First-principles data

Formula & Space group & Functional & Result \\
\hline
AgPt$_5$Sc$_4$ & P4/mmm, No. 123 & r²SCAN & Fermi-level density of states g(E$_F$) in the presence of SOC 0.36 per eV per atom \\
PuPaO$_4$ & R-3m, No. 166 & r²SCAN+U & energy above hull (E$_{hull}$) 0.0 meV per atom; mass per unit volume 10.92 g/cm3 \\
Al$_2$Rh$_4$TiSc & P4/mmm, No. 123 & r²SCAN & principal component of the electric field gradient at the scandium site 0.12 ×10²¹ V/m²; EFG asymmetry (Sc) 0.00; Sc NQCC (absolute value) 0.632 MHz; highest nuclear quadrupole resonance frequency of scandium 0.136 MHz; principal component of the electric field gradient at the titanium site 0.01 ×10²¹ V/m² \\
AlAg$_2$Sr$_2$ & Fdd2, No. 43 & r²SCAN & NN Ag–Al separation 2.70 Å; NN Sr–Ag separation 3.28 Å \\
Ni$_3$Mg$_5$ & C2/c, No. 15 & r²SCAN & enthalpy of formation -0.03 eV/atom \\
Co$_4$Hf$_3$Si$_4$ & Immm, No. 71 & r²SCAN & Fermi-level density of states g(E$_F$) in the presence of SOC 0.46 per eV per atom; E$_{coh}$ with spin-orbit coupling 5.75 eV/atom \\
Np$_3$Li$_4$S$_8$ & R-3m, No. 166 & r²SCAN & electron band mass 5.80 mₑ \\
Au$_4$Mg$_3$Y & P4/mmm, No. 123 & r²SCAN & single-crystal elastic constant C11 140 GPa; single-crystal elastic constant C12 50.2 GPa; single-crystal elastic constant C13 78.3 GPa; single-crystal elastic constant C33 122 GPa; single-crystal elastic constant C44 38.2 GPa; single-crystal elastic constant C66 22.6 GPa \\
HgCsTe$_2$ & Cccm, No. 66 & r²SCAN+rVV10 & atomic volume 41.4 Å^3/atom \\
Ag$_2$SrTeSe$_4$ & Imma, No. 74 & r²SCAN+rVV10 & Fermi-level density of states 0.21 per eV per atom \\
C$_8$H$_4$O$_4$Sn & C2, No. 5 & r²SCAN+rVV10 & average Sn Bader charge 1.47 e; average H Bader charge 0.08 e; average C Bader charge 0.41 e; average O Bader charge -1.26 e \\
GaIrHf$_2$ & P2$_1$/m, No. 11 & r²SCAN & single-crystal elastic constant C46 -2.4 GPa \\
IrSr$_2$N$_2$ & I4/mmm, No. 139 & r²SCAN & L* (CIELAB colour) 59; a* value 2; b* coordinate in CIELAB colour space -17; CIELAB chroma C* 17 \\
CoMnHf$_2$ & P4/mmm, No. 123 & r²SCAN & incompressibility 165 GPa \\
Co$_2$ZrHf & Cmcm, No. 63 & r²SCAN & Hf 5d orbital occupancy per atom 3.1; barycentre of the filled part of the Hf 5d band referenced to the Fermi energy -2.55 eV; Zr 4d orbital occupancy per atom 3.2; barycentre of the filled part of the Zr 4d band referenced to the Fermi energy -2.50 eV; Co 3d orbital occupancy per atom 7.7; barycentre of the filled part of the Co 3d band referenced to the Fermi energy -2.49 eV \\
Zn$_2$Cu$_3$Ba & Cmcm, No. 63 & r²SCAN & atomic volume 18.2 Å^3/atom \\
AuMg$_2$Y & F-43m, No. 216 & r²SCAN & absorption cross section per unit volume of a small sphere in water from 400 to 700 nm 16 μm²/μm³; absorption cross section per unit volume of a small sphere in water from 700 to 1350 nm 5.4 μm²/μm³ \\
Ca2Pd4SnSb3 & P-4m2 & r²SCAN & enthalpy of formation -0.75 eV/atom \\
SnInMg$_2$Sr & I4mm, No. 107 & r²SCAN & Mg NQCC (absolute value) 3.19 MHz; highest nuclear quadrupole resonance frequency of magnesium 0.952 MHz; principal component of the electric field gradient at the indium site 0.76 ×10²¹ V/m²; EFG asymmetry (In) 0.00; In NQCC (absolute value) 14.2 MHz; highest nuclear quadrupole resonance frequency of indium 2.37 MHz \\
SrTl$_3$Cs$_3$Br$_8$ & R-3m, No. 166 & r²SCAN+rVV10 & electron mass m* in the basal (ab) plane 0.48 mₑ; electron effective mass m$_e$* along the c direction 0.85 mₑ \\
Ti$_2$ZrTe$_4$ & C2/m, No. 12 & r²SCAN+rVV10 & modulus of rigidity (G) 37.8 GPa; Young's modulus (Y) 92.3 GPa; ν 0.22; mass per unit volume 6.43 g/cm3; incompressibility K 55.0 GPa; universal anisotropy index A^U 0.38 \\
UI3Br & Cmcm & r²SCAN+rVV10 & m*$_h$,a 1.3 mₑ \\
Ga$_2$Pt$_2$YSr & P-3m1, No. 164 & r²SCAN & L* (CIELAB colour) 80; a* value 1; b* coordinate in CIELAB colour space 16; CIELAB chroma C* 16 \\
ZnNa$_3$K$_3$F$_8$ & R-3m, No. 166 & r²SCAN & average K Bader charge 0.87 e; average Na Bader charge 0.90 e; average Zn Bader charge 1.48 e; average F Bader charge -0.85 e \\
ThCr2Si2-type Co$_2$ScSi$_2$ & - & r²SCAN & Sc 3d orbital occupancy per atom 1.9; barycentre of the filled part of the Sc 3d band referenced to the Fermi energy -2.43 eV; Co 3d orbital occupancy per atom 8.0; barycentre of the filled part of the Co 3d band referenced to the Fermi energy -2.18 eV; Si 3p orbital occupancy per atom 3.1; barycentre of the filled part of the Si 3p band referenced to the Fermi energy -3.98 eV \\
LaSeO$_4$F & C2/m, No. 12 & r²SCAN & modulus of rigidity (G) 16.4 GPa; Young's modulus (Y) 44.9 GPa; ν 0.37; mass per unit volume 4.18 g/cm3; incompressibility K 54.5 GPa; universal anisotropy index A^U 7.9 \\
GaLa$_3$P & C2/m, No. 12 & r²SCAN+rVV10 & principal component of the electric field gradient at the gallium site 2.68 ×10²¹ V/m²; EFG asymmetry (Ga) 0.45; Ga NQCC (absolute value) 11.1 MHz; highest nuclear quadrupole resonance frequency of gallium 5.72 MHz; principal component of the electric field gradient at the phosphorus site 0.72 ×10²¹ V/m²; EFG asymmetry (P) 0.38 \\
Zn$_2$Ir$_2$Co$_2$TaZr & P-4m2, No. 115 & r²SCAN & orbital-resolved DOS at E$_F$ for Zr 4d (eV⁻¹ per Zr atom) 0.33; orbital-resolved DOS at E$_F$ for Ta 5d (eV⁻¹ per Ta atom) 0.36; orbital-resolved DOS at E$_F$ for Co 3d (eV⁻¹ per Co atom) 0.25; orbital-resolved DOS at E$_F$ for Ir 5d (eV⁻¹ per Ir atom) 0.22; orbital-resolved DOS at E$_F$ for Zn 3d (eV⁻¹ per Zn atom) 0.009 \\
Cs2CdV2O6Cl2 & Cm & HSE06 & computed band gap E$_g$ 4.18 eV \\
GaCuCoLa$_2$ & P2$_1$/m, No. 11 & r²SCAN & orbital-resolved DOS at E$_F$ for La 5d (eV⁻¹ per La atom) 0.93; orbital-resolved DOS at E$_F$ for La 4f (eV⁻¹ per La atom) 0.095; orbital-resolved DOS at E$_F$ for Co 3d (eV⁻¹ per Co atom) 0.59; orbital-resolved DOS at E$_F$ for Cu 3d (eV⁻¹ per Cu atom) 0.12; orbital-resolved DOS at E$_F$ for Ga 4s (eV⁻¹ per Ga atom) 0.032; orbital-resolved DOS at E$_F$ for Ga 4p (eV⁻¹ per Ga atom) 0.78 \\
WMo2O8 & C2/m & HSE06 & size of the largest magnetic moment inside any tungsten atomic sphere 0.53 μB \\
Ca3SnSi2O9 & P21/c & r²SCAN & incompressibility 119 GPa \\